At the HISS level, an Au5Zn4Al(110) slab (space group P4/mmm, no. 123) (4.5 Å film) shows a workfunction of 4.72 eV.
At the r²SCAN+rVV10 level, a Zr2NiCu(010) slab (space group P21/m, no. 11) (4.1 Å film) shows a workfunction of 3.97 eV.
At the HISS+SOC level, a film, in (110) orientation, of HfIrSn (about 9 Å thick, with Ru for the outermost Ir) (remark: doubtful: this k-mesh is coarse for a metal) shows a workfunction of 3.92 eV.
According to DFT (r2SCAN), a Co3Al(11-20) slab (space group P-6m2, no. 187) (3.8 Å film) has a workfunction of 4.44 eV.